Calculated properties

Within HSE06, Lu₃Zn₃Ge₂SbO₁₄ (space group P321, trigonal) is found to have a mean atomic volume of 12.5 Å³/atom.

PtC₂O₂Cl₂ (space group Cmcm, orthorhombic) was studied in r²SCAN+D4 (remark: without LO-TO splitting), where its maximum zone-center phonon frequency (no LO-TO splitting) equals 2208 1/cm.